First-principles data

| compound | symmetry | method | theoretical band gap E_g [eV] |
|---|---|---|---|
| TiTcO₄ | I4₁md | HSE06 hybrid DFT | 1.7 |